{"formula": "BiAgSF2", "sg": "No. 63", "xc": "r2SCAN+SOC", "me* [m₀]": 0.82}
{"formula": "SnRaLi2Se4", "sg": "No. 121", "xc": "PBEsol", "me* [m₀]": 0.45}